formula & system & functional & remark & infrared intensity (per cell, field normal to the surface) [km/mol] \\
\hline
α-cristobalite SiO$_2$(101) surface with 4.9 NH$_2$/nm² & band of the symmetric N-H stretch of weakly hydrogen-bonded NH2 bonded to Si (2 modes per cell) at the reacting site after the step N-H* + HfCl4 → N-HfCl3* + HCl, computational cell 1.6 nm² in area & rev-vdW-DF2 & not checked against measurements; one of several forms of this termination; the product may have lower forms & 7.8 \\